Computed values

Within rev-vdW-DF2, the reaction Hf(NH)F4* → Hf(NH)F3* + F* on Hf/N-terminated HfN(100) is found to have a Hf-F distance in the transition state (breaking bond) of 3.73 Å, a magnitude of the transition state's imaginary frequency (rigid slab) of 79 cm-1, a net Bader charge on the adsorbate in the transition state of -1.69 e and a zero-point correction to the forward barrier of -0.02 eV.